Simulation summary

* Nb7SeTi2 (space group C2/m, monoclinic): r2SCAN meta-GGA average volume per atom 18.0 Å³/atom